## Y4Hf3Zr3O18 in Cm
GW (G0W0@r2SCAN) results
calculated direct gap Eg,dir: 4.484 eV

## PtSSe in P3m1, uniaxial [11-20] strain of +1%
r2SCAN+D3(BJ) results
remark: doubtful: the gap is so narrow that the bands may be crossed or inverted
calculated direct gap Eg,dir: 0.627 eV